Calculated properties

## B2S4Sn in Cccm, n-type carriers
HSE06 + spin-orbit coupling results
Seebeck coefficient at 900 K (doping 1e+18 per cm³): -734 μV/K
Seebeck coefficient at 900 K (doping 1e+19 per cm³): -536 μV/K
Seebeck coefficient at 900 K (doping 1e+20 per cm³): -340 μV/K
Seebeck coefficient at 900 K (doping 1e+21 per cm³): -156 μV/K

## O12S3ZnZr in R3c, hole-type charge carriers
HSE06 + spin-orbit coupling results
remark: The holes are so heavy that they may hop rather than move in bands, which the calculation assumes
Seebeck coefficient at 900 K (doping 1e+18 per cm³): 843 μV/K
Seebeck coefficient at 900 K (doping 1e+19 per cm³): 645 μV/K
Seebeck coefficient at 900 K (doping 1e+20 per cm³): 446 μV/K
Seebeck coefficient at 900 K (doping 1e+21 per cm³): 246 μV/K